Calculated properties

Compound  Symmetry  Theory  Result
MgTa2O6  P42/mnm  r2SCAN meta-GGA  net spin moment 0.00 μB/atom
LiPdH  #123  r2SCAN meta-GGA  V/N 10.1 Å³/atom